DFT results

zinc-blende CdTe (F-43m), interstitial K
functional: r2SCAN+rVV10
Q_Bader(K), q = +1: 0.70 e

wurtzite cadmium(II) selenide, K(Cd)
functional: r2SCAN+rVV10
Q_Bader(K), q = -1: 0.78 e

GaAl7N8 (Cm), K(Al), chemically ordered alloy, 2a site, 4 N neighbors, mean bond length 1.90 Å
functional: r²SCAN
Q_Bader(K), q = -2: 0.68 e